diffusion of the interstitial Cl along the Σ7 (21-30) twin boundary in WC-type TaN; r2SCAN meta-GGA (remark: not checked against measurements; the defect's lowest form includes an antisite, and might come apart; some host atoms leave their sites in the lowest form); segregation energy from the same defect in bulk TaN (negative if bound) -8.67 eV